{"compound": "NiCu4Al2", "space_group": "Cm", "method": "r²SCAN", "shortest distance between two atoms [Å]": 2.473}
{"compound": "Ca3Pt4Ga2", "space_group": "C2/m", "method": "r²SCAN", "shortest distance between two atoms [Å]": 2.498}
{"compound": "Pb4SSeTe2", "space_group": "Cm", "method": "GGA-PBEsol", "shortest distance between two atoms [Å]": 2.975}
{"compound": "InGa2P3", "space_group": "C2", "method": "HSE", "shortest distance between two atoms [Å]": 2.362}
{"compound": "Sr2Mn2SnO8", "space_group": "C2/m", "method": "HSE", "shortest distance between two atoms [Å]": 1.853}
{"compound": "K2CaSn2S4", "space_group": "C2/m", "method": "HSE", "shortest distance between two atoms [Å]": 2.474}
{"compound": "MgLa2Co2", "space_group": "C2/m", "method": "r²SCAN", "shortest distance between two atoms [Å]": 2.207}
{"compound": "Ti3GaAl2", "space_group": "C2/m", "method": "r²SCAN", "shortest distance between two atoms [Å]": 2.791}